GGA-PBEsol gives CsNaCdSe2 in I-4m2, tetragonal (remark: doubtful) a mean electronic relative permittivity of 5.454, a mean lattice thermal conductivity at 300 K of 0.861 W/(m K), a lattice thermal conductivity across the c axis at 300 K of 1.044 W/(m K), a lattice thermal conductivity along the c axis at 300 K of 0.493 W/(m K), a mean lattice thermal conductivity at 300 K with a single isotope of each element of 0.865 W/(m K) and a long-wavelength refractive index (mean over directions) of 2.335. DFT-LDA gives Sr2SeH2 in I4/mmm (on the lattice of Sr2TeH2) a mean electronic relative permittivity of 5.195, a long-wavelength refractive index (mean over directions) of 2.279 and a birefringence (extraordinary less ordinary index) of 0.004. PBEsol+U predicts that ZnTe in F-43m (+4.5% shear strain between [001] and [110]) (remark: doubtful) has a mean electronic relative permittivity of 8.888 and a long-wavelength refractive index (mean over directions) of 2.981. As measured, unstrained ZnTe (F-43m) has a refractive index of 2.98 (at 632 nm). As measured, unstrained ZnTe (zincblende, F-43m) has an electronic permittivity of 7.3. r²SCAN predicts that Tl5Br3I2 in C2/m, monoclinic has a mean electronic relative permittivity of 4.767 and a long-wavelength refractive index (mean over directions) of 2.183. r²SCAN gives Pb3CdSe4 in C2/m (-1.5% biaxial strain in the (010) plane) (remark: doubtful) a mean electronic relative permittivity of 14.98 and a long-wavelength refractive index (mean over directions) of 3.871. HLE16 gives GaAl4Sb5 in I-4m2 (remark: doubtful) a mean electronic relative permittivity of 11.03 and a long-wavelength refractive index (mean over directions) of 3.321. r²SCAN predicts that orthorhombic BaSi2 (uniaxial strain ε = +1% along [001]) (remark: doubtful) has a mean electronic relative permittivity of 10.21 and a long-wavelength refractive index (mean over directions) of 3.195. r2SCAN+D3(BJ) gives CaGa2Sb2O7 in R32 a mean electronic relative permittivity of 3.588, a long-wavelength refractive index (mean over directions) of 1.894 and a birefringence (extraordinary less ordinary index) of -0.160. r²SCAN predicts that Lu4S4TeSe in C2/m, monoclinic has a mean electronic relative permittivity of 6.186 and a long-wavelength refractive index (mean over directions) of 2.487. GGA-PBEsol gives Ca2Y2AgAuTe6 in Amm2, orthorhombic (+2% biaxial (001) strain at constant perpendicular cell length) (remark: doubtful) a mean electronic relative permittivity of 10.87 and a long-wavelength refractive index (mean over directions) of 3.296. r²SCAN gives Rb2HfCl2Br4 in C2/m, monoclinic a mean electronic relative permittivity of 3.007 and a long-wavelength refractive index (mean over directions) of 1.734. GGA-PBEsol gives AlB2P2As in I-4m2 (remark: doubtful) a mean electronic relative permittivity of 10.41 and a long-wavelength refractive index (mean over directions) of 3.227. GGA-PBEsol predicts that AgAlSiTeSe3 in P1 has a mean electronic relative permittivity of 8.328 and a long-wavelength refractive index (mean over directions) of 2.886. r2SCAN+D3(BJ)-ATM predicts that SrCaHgF6 in Imm2, orthorhombic has a mean electronic relative permittivity of 2.513 and a long-wavelength refractive index (mean over directions) of 1.585. GGA-PBEsol predicts that Mg4GeSe2S3 in Cm, monoclinic (remark: doubtful) has a mean electronic relative permittivity of 10.75 and a long-wavelength refractive index (mean over directions) of 3.279. GGA-PBEsol predicts that HgBeS2 in Cm, monoclinic (remark: doubtful) has a mean electronic relative permittivity of 7.581 and a long-wavelength refractive index (mean over directions) of 2.753.